Computed values

TlInTe<sub>2</sub>(100) deposited on hexagonal CdSe(10-10); r2SCAN+rVV10; work of separation: 0.258 J m-2; minimum atom–atom distance between film and substrate: 3.03 Å; interface dipole: -0.327 eV
SrP(10-10) deposited on InP(110); r2SCAN+rVV10; work of separation: 1.14 J m-2; minimum atom–atom distance between film and substrate: 2.29 Å; interface dipole: -2.01 eV
tetragonal YSi<sub>2</sub>(101) deposited on YCo<sub>5</sub>(10-10); r2SCAN+rVV10; work of separation: 3.53 J m-2; minimum atom–atom distance between film and substrate: 2.23 Å; ΔΦ (YSi<sub>2</sub> relative to YCo<sub>5</sub>): -0.108 eV
ScPtSb(110) deposited on Ca<sub>4</sub>Sb<sub>2</sub>O(001), coincidence cell 2; r2SCAN+rVV10; work of separation: 0.968 J m-2; minimum atom–atom distance between film and substrate: 2.83 Å; interface dipole: 0.982 eV